| formula | space group | case | theory | ¹⁷O A-tensor eigenvalue of smallest magnitude [MHz] | intermediate-magnitude principal value of the ¹⁷O hyperfine tensor [MHz] | largest-magnitude principal value of the ¹⁷O hyperfine tensor [MHz] | core correction A1c to the ¹⁷O Fermi-contact hyperfine coupling [MHz] |
|---|---|---|---|---|---|---|---|
| monoclinic HfO2 | P21/c | C on O's site next to Ca on Hf's site, charge -1, spin 1/2, on the O site with 3 Hf at a mean 2.08 Å, about C1 symmetry, nucleus: O with 3 Hf at 2.05 to 2.09 Å, 2.76 Å from the atom with the most spin | HSE06 | -7.86 | -7.95 | -21.7 | 3.56 |